polar orthorhombic Hf0.5Zr0.5O2 (space group 29) with cation-site Sr at 3.12% and compensating O vacancies on 1.56% of the O sublattice, (001) film, 0% biaxial strain, one Zr16Hf15SrO63 SQS, lowest-barrier unconstrained switching path found, 32 f.u.
functional: DFT (PBEsol)
remark: not checked against measurements
switching barrier: 32.0 meV per formula unit

amorphous In-Ga mixed oxide with a molar In-to-Ga ratio of 1:5, O atom (bonded to 3 Ga; 2.92 Å from the defect) at an O vacancy (charge 0; the missing O was bonded to 1 In and 2 Ga; nearest metals In at 1.4 Å, Ga at 1.5 Å, Ga at 2.5 Å, In at 3.4 Å and Ga at 3.6 Å)
functional: LAK on r2SCAN geometries
remark: such values missed their lab check; a learned potential made the glass
quadrupole coupling C_Q of ¹⁷O: 5.14 MHz

reaction Si2H6* → 2 SiH3* on Si-terminated CoSi2(111) precovered with 3.4 (EtCp) per nm², surface cell area 1.49 nm²
functional: r2SCAN+rVV10//rev-vdW-DF2
remark: the same calculation in rev-vdW-DF2 missed its lab check on clean surfaces' barriers; the layer has a lower arrangement that the search missed; DFT didn't follow the whole path; the clean surface's cell may differ in width
energy of the transition state less that on the clean surface, both relative to the gas: 1.37 eV

β-Ga2O3, Ca–Cl defect pair (Ca_Ga–Cl_O), charge +1, spin 1/2, on the O site with 3 Ga at a mean 1.91 Å and the Ga site with 6 O at a mean 2.00 Å, about C1 symmetry, nucleus: Cl with 2 Ga at 2.24 to 2.41 Å and 1 Ca at 2.55 Å, part of the defect, 3.39 Å from the atom with the most spin
functional: r2SCAN on HSE06 geometries
quadrupole coupling eQVzz/h of ³⁵Cl: -19.9 MHz
net spin on the atom (in its Voronoi cell): 0.000 electrons

Ir(111), with a quarter layer of O in fcc hollows (2×2), intact adsorbed Co(CO)3(NO), coverage 0.98 per nm²
functional: r2SCAN on r2SCAN+rVV10 geometries
remark: partly dissociated, with a bond stretched by over 18%; at best metastable, as a reacted form is lower
work function with the adsorbate: 5.61 eV

shorted FeCAP made of (001)-oriented Pca21 Hf0.5Zr0.5O2 and (111)-oriented, titanium-terminated TiN electrodes, 8 cation planes thick, ordered alloy, rock-salt TiN strained to fit the film, abrupt single-domain model, polarization counted from cubic fluorite, with Ru in place of the metal of the electrode's first plane at its top interface, at the top electrode
functional: LDA on r2SCAN+rVV10 geometries
remark: the same calculation in r2SCAN+rVV10 missed its lab check; includes any change in the interface's bonding
change in the electron barrier on polarization switching (pointing away from the electrode minus toward it): -1.23 eV

reaction of adsorbed RuF5 with adsorbed H to give adsorbed RuF4 and adsorbed HF on Ru(0001) pre-covered with 11.8 H atoms per nm², surface cell area 1.02 nm²
functional: harmonic transition-state theory on rev-vdW-DF2
remark: this method missed its lab check on clean surfaces' barriers; only an estimate, as no saddle converged; may be too fast, as any rise to the separated fragments isn't counted
log10 of the forward rate constant in s⁻¹ (200 °C, per site at unit coverages): -2.5
log10 of the forward rate constant in s⁻¹ (300 °C, per site at unit coverages): 0.3
log10 of the forward rate constant in s⁻¹ (400 °C, per site at unit coverages): 2.3

MoS2, S recoil, polytype 2H, knock-on atom with 3 bonds to Mo, 150-atom box at 0 K, r2SCAN+rVV10 cell parameters, knock-on direction roughly 3° from [10-10] and 65° away from heading toward a bonded neighbor, Mo atom 3.7 Å ahead lying 1.4 Å off the launch axis
functional: r2SCAN molecular dynamics
remark: not checked against measurements; from the kinematics of one head-on collision with a free atom
minimum H ion energy to give the threshold recoil (for any lasting damage): 127 eV
minimum He ion energy to give the threshold recoil (for any lasting damage): 38.0 eV
minimum B ion energy to give the threshold recoil (for any lasting damage): 19.9 eV
minimum F ion energy to give the threshold recoil (for any lasting damage): 16.1 eV
minimum Ar ion energy to give the threshold recoil (for any lasting damage): 15.2 eV
minimum As ion energy to give the threshold recoil (for any lasting damage): 17.9 eV